| Compound | System | Theory | Remark | Result |
|---|---|---|---|---|
| pristine (100) surface of TiN | reaction C2F3O2* + H2 → CF3COOH + H* at a full inhibitor layer of CF3COOH (bound by CF3COOH → C2O2F3* + ½ H2; 5.6 per nm²), surface cell area 1.78 nm², p = 10 Pa | transition-state theory on rev-vdW-DF2//r2SCAN+rVV10 | r2SCAN+rVV10 missed its lab check on layers' densities and losses | k$_B$ T² d ln k$_{des}$/dT for the gaseous product at 250 °C 0.95 eV; log10[k$_{des}$(product) (s⁻¹)] at 250 °C 9.4 |
| hydroxylated wurtzite ZnO(0001), with 5.6 bridging OH per nm² | reaction C3H9OSi* + H* → C3H10OSi at a full inhibitor layer of (dimethylamino)trimethylsilane (bound by SiMe3(NMe2) + H* → SiC3H9* + C2H7N; 2.8 per nm²), 1.44 nm² cell | transition-state theory on rev-vdW-DF2//r2SCAN+rVV10 | r2SCAN+rVV10 missed its lab check on layers' densities and losses; the polar slab has an unscreened field | k$_B$ T² d ln k$_{des}$/dT for the gaseous product at 250 °C 1.30 eV; log10[k$_{des}$(product) (s⁻¹)] at 250 °C 5.8 |
| a-Si$_3$N$_4$ surface bearing 4.3 NH$_2$ groups and 4.3 NH groups per nm² | reaction [C8H17O3P]H* + Ru(EtCp)2 → [C8H17O3P]Ru(EtCp)* + EtCpH (Ru(EtCp)2 = bis(ethylcyclopentadienyl)ruthenium) at a full inhibitor layer of octylphosphonic acid (bound by OctPO3H2 + NH2* → PC8H18O3* + NH3; 4.3 per nm²), less one molecule per cell,, surface cell area 1.16 nm², p = 10 Pa | transition-state theory on r2SCAN+rVV10 | not checked against measurements; its edge-sharing tetrahedra may be unusually reactive; one patch of a glass that a learned potential made; the reference layer relaxed to a lower form; the separated products may be too high; the slab has a lower form; with estimated vibrations | k$_B$ T² d ln k$_{des}$/dT for the gaseous product at 250 °C 1.91 eV; log10(ν$_{des}$ / s⁻¹) of the gaseous product at 250 °C 18.6; log10[k$_{des}$(product) (s⁻¹)] at 250 °C 0.2 |
| bare TiC(100) | reaction [C4H9S]* + Hf(NMe2)4 → NMe2* + [C4H9S]Hf(NMe2)3 (Hf(NMe2)4 = tetrakis(dimethylamido)hafnium) at a full inhibitor layer of butanethiol (bound by BuSH → C4H9S* + H*; 2.5 per nm²), less one molecule per cell,, 1.21 nm² cell, gas at 10 Pa | transition-state theory on optB88-vdW//r2SCAN+rVV10 | not checked against measurements; the separated products may be too high; with estimated vibrations | k$_B$ T² d ln k$_{des}$/dT for the gaseous product at 250 °C 1.82 eV; log10[k$_{des}$(product) (s⁻¹)] at 250 °C 4.3 |
| bare Rh(111) | reaction [C6H6N]* + HfCl4 → Cl* + [C6H6N]HfCl3 at a full inhibitor layer of aniline (bound by aniline → C6H6N* + ½ H2; 3.0 per nm²), 0.99 nm² cell, gas at 10 Pa | transition-state theory on optB88-vdW//r2SCAN+rVV10 | not checked against measurements; its electronic state is in doubt; r2SCAN+rVV10's magnetism here may be an artefact; the separated products may be too high; with estimated vibrations | k$_B$ T² d ln k$_{des}$/dT for the gaseous product at 250 °C 1.69 eV; log10[k$_{des}$(product) (s⁻¹)] at 250 °C 2.6 |
| clean Ru(0001) | reaction C8H17S* + H2 → OctSH + H* at a full inhibitor layer of 1-octanethiol (bound by OctSH → C8H17S* + ½ H2; 5.7 per nm²), surface cell area 1.57 nm², p = 10 Pa | transition-state theory on optB88-vdW//r2SCAN+rVV10 | r2SCAN+rVV10 missed its lab check on layers' densities and losses | k$_B$ T² d ln k$_{des}$/dT for the gaseous product at 250 °C 2.40 eV; log10[k$_{des}$(product) (s⁻¹)] at 250 °C -3.0 |
| amorphous SiO$_2$ with 4.1×10¹⁴ OH/cm² | reaction C5H10F3OSi* + H* → C5H11F3OSi at a full inhibitor layer of (dimethylamino)dimethyl(3,3,3-trifluoropropyl)silane (bound by SiMe2(C2H4CF3)(NMe2) + H* → SiC5H10F3* + C2H7N; 2.1 per nm²), lateral cell area: 1.45 nm² | transition-state theory on r2SCAN+rVV10 | this method missed its lab check on layers' densities and losses; one patch of a glass that a learned potential made; the reference surface relaxed to a lower form; the slab has a lower form | k$_B$ T² d ln k$_{des}$/dT for the gaseous product at 250 °C 0.77 eV; log10(ν$_{des}$ / s⁻¹) of the gaseous product at 250 °C 17.9; log10[k$_{des}$(product) (s⁻¹)] at 250 °C 10.4 |
| amorphous MoO$_3$, OH coverage 4.1 nm⁻² (native MoOx model) | reaction [C4H10O3P]* + Ru(tmm)(CO)3 → [C4H10O3P]Ru(tmm)(CO)2* + CO (Ru(tmm)(CO)3 = tricarbonyl(trimethylenemethane)ruthenium) at a full inhibitor layer of butylphosphonic acid (bound by BuPO3H2 + OH* → PC4H10O3* + H2O; 3.4 per nm²), less one molecule per cell,, surface cell area 1.46 nm², p = 10 Pa | transition-state theory on HSE06-D3(BJ)//r2SCAN+rVV10 | not checked against measurements; its electronic state is in doubt; may be too low, as electrons probably enter the slab's coarsely sampled conduction band; one patch of a glass that a learned potential made; the reference layer relaxed to a lower form; with estimated vibrations | k$_B$ T² d ln k$_{des}$/dT for the gaseous product at 250 °C 0.23 eV; log10[k$_{des}$(product) (s⁻¹)] at 250 °C 12.0 |